Calculated properties

Compound  Space group  System  Theory  Remark  Result
wurtzite AlN  P63mc  C on N's site next to O on N's site, charge +1, spin 1/2, about C1 symmetry, nucleus: Al with 2 N at 1.86 to 1.87 Å, 1 C at 1.91 Å and 1 O at 1.96 Å, 1.91 Å from the atom with the most spin  HSE06  -  quadrupole coupling constant CQ(²⁷Al) 16.0 MHz; EFG asymmetry parameter η 0.47; spin density integrated over the atom's Voronoi cell 0.003 electrons; Ns↑ − Ns↓ in the atom's PAW sphere -0.004 electrons; integrated p spin density inside the atomic PAW sphere -0.004 electrons; integrated d spin density inside the atomic PAW sphere 0.004 electrons
amorphous In-Ga-Zn oxide (In:Ga:Zn = 2:1:2)  -  In atom (bonded to 6 O at 2.06 to 2.53 Å), defect-free, quenched sample 5  HSE06 on r2SCAN geometries  such values missed their lab check, which had only other elements; a learned potential made the glass  ¹¹⁵In quadrupolar coupling constant C_Q -205 MHz
O vacancy with added H and F near the interface of monoclinic HfO2(001) on amorphous SiO2  -  0.2 Å into the monoclinic HfO2 from interface 1  r2SCAN  one site in one model; not checked against measurements  H + F binding energy vs. free atoms, positive when bound, at fixed charge state +1 7.79 eV; H + F binding energy vs. free atoms, positive when bound, at fixed charge state 0 8.91 eV; binding energy (positive if bound) relative to a free H atom and a free F atom (Fermi level at the CBM of monoclinic HfO2) 8.92 eV
distorted, bare (100) slab of cubic TaN  -  surface Ta atom (bonded to 4 N, and to O of the adsorbate; 0.1 Å below the adsorbate-free surface's top heavy atom) beside adsorbed atomic O, coverage 0.65 per nm²  r2SCAN on r2SCAN+rVV10 geometries  the thin slab distorts; the surface is metastable, as it has a lower form; a lower magnetic state wasn't used; a bond of the surface opens  net Bader charge of the tantalum atom in the ground state 2.22 e; Ta Bader charge (core-hole state, incl. hole charge) 1.79 e
InGaZnO4  P2/m  W on In's site next to interstitial F, Ga and Zn ordered in rows, charge +1, spin 1/2, on the In site with 6 O at a mean 2.19 Å, about Cs symmetry, nucleus: W with 6 O at 1.74 to 2.08 Å, part of the defect and with the most spin  HSE06  transition-metal guests' couplings missed their lab check; sensitive to the k-mesh; much of the isotropic part may be the PAW potential's error; the PAW potential made test molecules' isotropic parts too large; the orbital term is left out, and may be large; the isotropic part lacks core polarization; in a test radical the isotropic part was over 25% off the all-electron value  isotropic component of the ¹⁸³W hyperfine interaction -138 MHz
a bilayer of α-In2Se3-type In2Te3 (fourfold side down) sliding from AbBcA BaAcB to AbBcA CbBaC stacking  -  sites lettered from the bottom, anions in capitals  optB86b-vdW  not checked against measurements; a layer's own planes slip at some shifts, so it may keep its form only by symmetry  lattice constant (fixed at the monolayer value) 4.336 Å
Ge  -  substitutional Ni impurity, in its lowest form at each charge  HSE06  the spin is unsure  hydrostatic strain-induced shift in formation energy for charge state q = 0 at ΔV/V = -1.5% -48 meV; hydrostatic strain-induced shift in formation energy for charge state q = 0 at ΔV/V = +1.5% 43 meV; E_form(ε = -1%) − E_form(ε = 0), uniaxial σ ∥ [110], q = 0, lowest-energy orientation -86 meV; E_form(ε = +1%) − E_form(ε = 0), uniaxial σ ∥ [110], q = 0, lowest-energy orientation -6 meV
CTa  Fm3̄m  isolated [100] nanowire with a diameter of 1.01 nm, made, 32 atoms per repeat, as Ta16C16  RPBE on rescaled r2SCAN geometries  not checked against measurements  per-atom excess energy E_exc vs. bulk (0 K) 0.497 eV per atom; energy relative to bulk, normalised to the nominal surface area (T = 0 K) 1.78 J m⁻²
bixbyite In₂O₃  -  Co substituting for In, on the In site with 6 O neighbours at a mean 2.18 Å, net spin 1 μB at charge +1 and 2 μB at charge 0, in a metastable form at charge 0  r2SCAN  a lower electronic state was found; such energies were too low in their lab check  vertical photoionization energy for electron emission from charge state 0 1.36 eV
α-cristobalite SiO₂(101) surface with 4.9 single silanol groups per nm²  -  surface O atom (bonded to Si, and to Mg of the adsorbate; 0.3 Å below the adsorbate-free surface's top heavy atom) beside the adsorbed product of the step O-Mg(C5H5)* + O3 → O-Mg(C5H5O3)* (earlier: MgCp2 binds at O-H and loses Cp as CpH), coverage 0.61 per nm²  PBEsol ΔSCF on r2SCAN+rVV10 geometries  its lab check passed, but had no case like this; the product may have lower forms  O 1s core ionization energy (relative to the vacuum level of the surface with no adsorbate, calibrated using one experimental peak) 535.78 eV; O 1s BE shift from the substrate signal -2.16 eV
(100) facet of LiF  -  ligand transfer F* + Hacac → acac* + HF, which hands acac to a top Li atom (originally bonded to 5 F), 1.18 nm² cell  ωB97M-V//r2SCAN+rVV10  r2SCAN+rVV10 missed its lab check on barriers; a higher saddle may lie on the way; a lower path may exist; the barrier may be largely the molecule's release from another site; the saddle may be that of another motion  barrier height measured from the adsorbed state 2.13 eV; transition state energy with respect to the separated reactants 1.49 eV
amorphous As2Se3  -  reaction As-Se + H2 → As-H + H-Se of one molecule with one As-Se bond, at one 2.45 Å bond picked as typical, with the attacked As bonded to 3 Se, and the leaving Se to 2 As at an angle of 85° to the bond, before the molecule comes  r2SCAN+rVV10  a learned potential made the glass  net Bader charge of the arsenic atom under attack 0.57 e; net Bader charge on the departing Se -0.35 e
elementary step *Al(acac) → *Al + *acac over Pt(111)  -  acac: acetylacetonate  rev-vdW-DF2  this method missed its lab check  activation barrier relative to the adsorbed reactant 2.40 eV
atomically adsorbed hydrogen on Cl-covered NiSi₂(111) (Si-terminated, initial Cl coverage 9.5 per nm²)  -  1.15 nm² cell  rev-vdW-DF2  this method missed its lab check on clean surfaces; the surface itself rearranges  formation energy w.r.t. H₂ gas -0.09 eV; ΔE_ads relative to the clean surface (positive = weaker adsorption) 0.20 eV
AlH₂I(ads) → AlHI(ads) + H(ads) on Al-terminated D023-ZrAl₃(110)  -  -  harmonic transition-state theory on optB88-vdW//rev-vdW-DF2  the same calculation in rev-vdW-DF2 missed its lab check on barriers  log10(k1/s⁻¹), forward step, T = 200 °C 9.7; log10(k1/s⁻¹), forward step, T = 300 °C 10.4; log10(k1/s⁻¹), forward step, T = 400 °C 10.9; base-10 logarithm of the per-site reverse rate constant in s⁻¹ at 300 °C and unit coverages 11.9; log10 of the reaction probability per incident gas molecule at 300 °C 0.0
BeO (wurtzite), Mg content 25% of cation sites  -  stress-free, one quasi-random Be36Mg12O48 cell, lowest unconstrained path found for polarization reversal in 48 formula units  HSE06 on r2SCAN+rVV10 geometries  -  calculated band gap (at the transition state) 7.07 eV
pristine monoclinic ZrO₂(1̄11)  -  surface Zr atom (bonded to 5 O, and to F of the adsorbate; 1.0 Å below the adsorbate-free surface's top heavy atom) beside the adsorbed product of the step WF5* → WF4* + F* (earlier: WF6 dissociates at its bond to F), coverage 0.75 per nm²  r2SCAN on r2SCAN+rVV10 geometries  the product may have lower forms  net Bader charge of the zirconium atom in the ground state 2.67 e; Zr Bader charge (core-hole state, incl. hole charge) 2.71 e
argutite (GeO₂)  -  Co substituting for Ge, charge 0, spin 1/2, about D2h symmetry, nucleus: O with 3 Ge at 1.86 to 1.91 Å, 3.46 Å from the atom with the most spin, mean of 4 alike  r2SCAN on HSE06 geometries  -  CQ(¹⁷O) 7.71 MHz; spin density integrated over the atom's Voronoi cell 0.001 electrons
reaction Si(OH)₂(NH₂)(N(SiH₃)₂) + H₂O₂ → Si(OH)₂(NH₂)(OOH) + SiH₃(NHSiH₃) in aqueous solution  -  undissociated molecules at 1 mol/L in pure water, no explicit solvent  LC-ωPBE-D3(BJ)/SMD//B3LYP-D4  checked against only a few measurements  reaction Gibbs energy ΔrG at 25 °C -11.5 kJ/mol
polar orthorhombic HfO₂  Pca2₁  Si substituting for Hf adjacent to Y substituting for Hf, charge 0, spin 1/2, about C1 symmetry, nucleus: Hf with 7 O at 2.03 to 2.37 Å, 2.05 Å from the atom with the most spin  HSE06  a lower, rearranged state exists; the electron may be partly the host's own; the isotropic part lacks core polarization  ¹⁷⁷Hf A-tensor eigenvalue of smallest magnitude -14.5 MHz; principal component of A(¹⁷⁷Hf) with the second-largest magnitude -15.4 MHz; ¹⁷⁷Hf principal hyperfine coupling constant (largest in magnitude) -16.5 MHz
cubic Y2O3  Ia-3  Ca on Y's site next to N on O's site, charge +2, C1 symmetry, local vibrational mode: the only one, mainly a stretch of O-N  PBEsol at r2SCAN's lattice  its lab check passed, but had no case like this  harm. freq. 1382 cm^-1
amorphous InGaZnO_x (In/Ga/Zn molar ratio 3/1/1)  -  In atom (bonded to 6 O; 3.60 Å from the defect) at interstitial H (charge -1; as a hydroxyl; nearest metals Ga at 2.5 Å, In at 2.7 Å, Ga at 2.7 Å, In at 2.9 Å and Ga at 3.1 Å)  LAK on r2SCAN geometries  such values missed their lab check, which had only other elements; a learned potential made the glass; it may ionize in a larger cell; metals trap two of the electrons, and in HSE06 such forms are almost never as stable as charge +1; includes a lasting rearrangement of the glass  ¹¹⁵In quadrupolar coupling constant C_Q -188 MHz
CH₃CH₂OH* → CH₃CH₂O* + H* on Ir(111) with 2.5 Me-amd per nm²  -  1.61 nm² cell, Me-amd: N,N'-dimethylacetamidinate  optB88-vdW//rev-vdW-DF2  the same calculation in rev-vdW-DF2 missed its lab check on clean surfaces' barriers; it binds differently on the clean surface; the clean surface's cell may differ in width  ΔΔE_TS (covered − clean, each vs. gas phase) -0.13 eV
the gas-phase dissociative electron attachment e⁻ + Pt(C2Me2)(CO)2 → Pt(C2Me2)(CO)⁻ + CO  -  C2Me2: 2-butyne  ωB97M-V//ωB97X-D3(BJ)  not checked against measurements  thermochemical onset at 0 K 0.63 eV
TiSi  Pnma  Nb on Si's site  optB86b-vdW on r2SCAN geometries  not checked against measurements  solution energy of Nb relative to bulk Nb and bulk Si 3.21 eV
single palladium atom in place of N in the top plane of the TiN (100) surface  -  Pd relaxes off the site  rev-vdW-DF2  this method missed its lab check on pure metals  ΔE_sub for Pd replacing N, bulk Pd and gas-phase NH₃ − 3/2 H₂ references 1.79 eV; ΔE_seg (this site minus the equivalent site at 4.3 Å depth) -4.47 eV
reaction Ru(tmm)(CO)3* → Ru(CH2C(CH)CH2)(CO)3* + H* on Ru(10-15) precovered with 8.9 O per nm²  -  1.69 nm² cell, tmm: trimethylenemethane  rev-vdW-DF2  the layer has a lower arrangement that the search missed; the layer rearranges into a higher form than its reference, and a lower one may exist; the search may have missed a lower arrangement of the layer; the barrier may be too low, as DFT didn't follow the whole path  breaking C-H bond distance at the TS 1.23 Å; absolute value of the transition-state imaginary frequency, frozen slab 498 cm^-1; net Bader charge of the adsorbate at the transition state -0.61 e; zero-point vibrational energy correction to the forward reaction barrier -0.15 eV
clean (100) facet of TiC  -  ordered monolayer of the thiol C6H6S (R-SH → RS* + ½ H2, R = phenyl), 3.57 molecules per nm², 1 per cell  rev-vdW-DF2  not checked against measurements  ΔE_rxn per molecule (vs uncoated surface + gas, negative if favourable) -1.14 eV; energy change per unit area on reaction of the gas with the uncoated surface (negative if energy is released) -4.1 eV/nm²; bare-surface work function Φ0 4.68 eV
the gas-phase protolysis Sn(CH3)4 + HBr → Sn(CH3)3Br + CH4  -  -  PBE0-D3(BJ)//ωB97X-D3(BJ)  the same calculation in ωB97M-V missed its lab check on activation energies  ΔH‡ (298 K, singlet path, vs. separated reactants) 59.8 kJ/mol
the aqueous equilibrium [Mn(C6H5N3)(H2O)5]²⁺ ⇌ [Mn(C6H4N3)(H2O)5]⁺ + H⁺  -  ligand, in any protonation state: benzotriazole  PBE0-D3(BJ)/SMD//B3LYP-D4 with 12 explicit outer waters  the same calculation in ωB97M-V/SMD missed its lab check; the method's mean absolute error on like measurements is 2.2 log units  pKa value at 25 °C 5.0
otherwise hydrogen-terminated Si(110) surface  -  band of the rock of SiH3 bonded to Si (2 modes per cell) at the reacting site after the step Si2H6(g) → Si2H5* + H* (at two bonded surface atoms (bare Si and bare Ge)), 1.3 nm² cell  PBEsol  the product may have lower forms  intensity-weighted average harmonic wavenumber 476 cm^-1
protolysis reaction MoF₅(g) + HN(CH₃)₂(g) → Mo(N(CH₃)₂)F₄(g) + HF(g)  -  -  ωB97X-D3(BJ)  -  Mo–F interatomic distance for the bond that reacts in the first reactant 1.81 Å; Mayer bond order of the reacting Mo-F bond in the first reactant 0.96; Mo Hirshfeld charge (first reactant) 1.08 e; r(H-N) for the reacting bond of reactant 2 1.01 Å; Mayer bond order of the reacting H-N bond in the second reactant 0.98